Calculated properties

We ran MACE-MPA-0 (machine-learned potential) on ScInAl2O6 in R3 and found that its E_form is -2.88 eV per atom. When PdSeS in Pca21 is calculated with rSCAN (remark: doubtful: it includes the strain energy of another functional's geometry), the E_form is -0.32 eV per atom. When Sn4GeC3 in P-43m is calculated with r²SCAN, the E_form is 0.76 eV per atom. When Pt2SnSi in Pmn21 is calculated with PET-MAD-S 1.6 (machine-learned potential), the E_form is -0.60 eV per atom.